Computed values

Q: What does HSE06 give for interstitial Zr (Zr_i) in monoclinic ZrO2 (P21/c) (charge -1, spin 1/2, about C1 symmetry, nucleus: Zr with 7 O at 2.10 to 2.36 Å and 1 Zr at 2.63 Å, 5.11 Å from the atom with the most spin) (remark: hardly checked against measurements for such a metal; much of the isotropic part may be the PAW potential's error; the isotropic part is numerically unsure by about 3 MHz; the orbital term is left out, and may be large; the isotropic part lacks core polarization)?
A: The ⁹¹Zr hyperfine interaction tensor eigenvalue closest to zero is 13.6 MHz, the zirconium-91 principal hyperfine coupling (intermediate in magnitude) is 29.0 MHz and the A(⁹¹Zr) principal value (largest in magnitude) is 36.4 MHz.